Simulation summary

Sr$_2$MgWO$_6$ (#14)
functional: r²SCAN
ΔH$_f$: -3.0 eV per atom

NdNiP2 (Pnma)
functional: r²SCAN
ΔH$_f$: -1.1 eV per atom

BaSiF$_6$ (#216)
functional: r²SCAN
ΔH$_f$: -3.8 eV per atom
experiment: BaSiF6 (R-3m): formation enthalpy = -705.6 kcal/mol (298 K)

TbTiO3Cl (C2/m)
functional: r²SCAN
ΔH$_f$: -3.4 eV per atom

P (#12)
functional: r²SCAN+rVV10
ΔH$_f$: 0.2 eV per atom
experiment: P (red, triclinic): formation enthalpy = -17.6 kJ/mol, or -0.182 eV/atom (298 K)

Ge5SeS4 (P21/c)
functional: r²SCAN+rVV10
ΔH$_f$: -0.3 eV per atom

NbPd$_5$Ag$_2$ (#139)
functional: r²SCAN
ΔH$_f$: -0.3 eV per atom

Ca2InPN4 (Pmn21)
functional: DFT-LDA
ΔH$_f$: -1.0 eV per atom

Fe3Co3Si2 (R3m)
functional: r²SCAN
ΔH$_f$: -0.4 eV per atom

MoO(PO$_4$) (#85)
functional: r²SCAN+U
ΔH$_f$: -2.3 eV per atom

Sc3IrSi3 (Pnma)
functional: r²SCAN
ΔH$_f$: -1.0 eV per atom

Ta3WC2 (P-3m1)
functional: r²SCAN
ΔH$_f$: -0.5 eV per atom